{"compound": "gas-phase reaction CH3NCH2 → CH2NCH2 + H", "method": "r2SCAN+rVV10//PBE0-D3(BJ)", "remark": "not checked against measurements", "reaction enthalpy ΔrH at T = 298 K [kJ/mol]": 339.8}